Simulation summary

| formula | symmetry | system | method | formation energy [eV per atom] |
|---|---|---|---|---|
| Ca0.625La0.375VO3 | Pnma, #62 | random substitutional alloy | r2SCAN+U | -3.07 |
| NiAl0.5Zn0.5 | Pm-3m, #221 | random substitutional alloy | r2SCAN | -0.46 |
| OsAl2 | I4/mmm, #139 | - | r2SCAN | -0.63 |
| BaBiBS4 | C2/m, #12 | - | r2SCAN | -1.11 |
| AgIn0.5Sc0.5O2 | R-3m | random alloy | r2SCAN | -1.85 |
| BaSrTa2O7 | Immm, #71 | - | r2SCAN | -3.33 |
| TiCuSn | P6_3mc, #186 | - | r2SCAN | -0.24 |
| Nb5Se2Te2 | I4/m, #87 | random substitutional alloy | r2SCAN | -0.60 |